Calculated properties

formula & space group & method & mean atomic volume [A^3/atom] \\
\hline
rhombohedral Zr4Ru2NiGa & R-3m, no. 166 & r²SCAN & 17.5 \\